Simulation summary

O5Ta2 (C2/m), ε_biax = -2.25% in the (010) plane; PBEsol; effective mass of electrons: 0.67 m_0
BiInPd2Zr2 (I-42d); PBEsol (remark: doubtful); effective mass of electrons: 0.52 m_0
GaPO4 (C2/m), on the lattice of GaVO4; r2SCAN; effective mass of electrons: 0.29 m_0
Ca2CdO3 (C2/m); PBEsol; effective mass of electrons: 0.32 m_0
InP, shear strain of +2.25% between the [001] and [110] directions; HSE06; effective mass of electrons: 0.08 m_0; vs measured: unstrained InP (F-43m): electron mass 0.077 m_e (conductivity)
F (Fmmm), under 6 GPa; r²SCAN+rVV10; effective mass of electrons: 1.18 m_0
CdPb6Se8Sn (P2/m); r2SCAN (remark: doubtful); effective mass of electrons: 0.15 m_0
SSeZr (P63mc); rev-vdW-DF2; effective mass of electrons: 0.62 m_0
KLaSn2O6 (P4/mmm), +2.4% uniaxial strain along [100], other dimensions held; PBEsol; effective mass of electrons: 0.19 m_0
Cd3Mg3S4Se2 (C2/m); r2SCAN (remark: doubtful); effective mass of electrons: 0.28 m_0
SnGeSe2 (Pm), -0.75% uniaxial strain along [010]; LDA; effective mass of electrons: 0.32 m_0
C6CoCs2LiN6 (Fm-3m); rSCAN (remark: doubtful); effective mass of electrons: 6.40 m_0
GaInO4Zn (R3m), ε_biax = -1.5% in the (11-20) plane; GAM; effective mass of electrons: 0.20 m_0; vs measured: unstrained GaInO4Zn (amorphous): electron mass 0.34 m_e
Ba2BrGaO3 (P4/nmm); MS1; effective mass of electrons: 0.36 m_0
Rb2SBr4 (I4/mmm), +4.5% shear strain between [100] and [001]; PBEsol (remark: doubtful); effective mass of electrons: 0.64 m_0
C20H8F2Mn2O8S2 (P-1); r²SCAN+rVV10 (remark: doubtful); effective mass of electrons: 7.19 m_0
Ba3MgSe9Ta2 (P-3m1); HSE06; effective mass of electrons: 0.23 m_0
O8SrZn7 (P3m1); PBEsol; effective mass of electrons: 0.16 m_0
P4S9 (P21/c), -2% uniaxial deformation along [100]; rVV10 (remark: doubtful: the k-points may have missed a band edge, or a crossing of bands); effective mass of electrons: 1.56 m_0
CdBH5 (C2/c); r2SCAN; effective mass of electrons: 0.60 m_0
Al5PSb4 (R3m), ε_biax = +1.5% in the (0001) plane; LDA (remark: doubtful: the gap is so narrow that the bands may be inverted); effective mass of electrons: 0.12 m_0
Ca2HgO2Cl2 (C2/m); MGGAC; effective mass of electrons: 0.68 m_0
Cl2Rb (I4/mmm), ε_biax = -1.5% in the (110) plane; HISS; effective mass of electrons: 1.36 m_0
Cl2FSn (I4/mmm); MVS; effective mass of electrons: 0.33 m_0
BaCaNH (P63mc), +2.4% uniaxial strain along [0001]; HSE06 (remark: doubtful: two programs disagree under PBEsol); effective mass of electrons: 2.36 m_0
SnTeS4 (P2/m), +4.5% shear strain between [100] and [010]; N12; effective mass of electrons: 0.51 m_0
N4S3SeSr10 (P1), ε_biax = -2% in the (010) plane; rev-vdW-DF2; effective mass of electrons: 0.27 m_0
As4CsN3O6 (P6/mmm); r2SCAN; effective mass of electrons: 0.43 m_0
C4H3OsO4P (Cc); r²SCAN+rVV10; effective mass of electrons: 3.38 m_0
HfNa2PbSe4 (P2/m); PBEsol (remark: doubtful); effective mass of electrons: 0.48 m_0
Cs2KRbMg2Cd2Sb4 (Fmm2), +2.4% uniaxial strain along [100]; r2SCAN; effective mass of electrons: 0.18 m_0
In2Ga2Al3Sb7 (R3m); r2SCAN; effective mass of electrons: 0.04 m_0